Simulation summary

crystal & symmetry & theory & C11 [GPa] & C12 [GPa] & C13 [GPa] & C22 [GPa] & C23 [GPa] & C33 [GPa] \\
\hline
HfTaMo6 intermetallic & No. 38 & DFT (r2SCAN) & 359 & 155 & 205 & 403 & 150 & 358 \\